DFT results

Calculations on a Ta_Zr center in monoclinic ZrO₂ (space group P2₁/c, No. 14) with r²SCAN yield a number of unpaired electrons per defect of charge +1 of 0.0 and a number of unpaired electrons per defect of charge 0 of 1.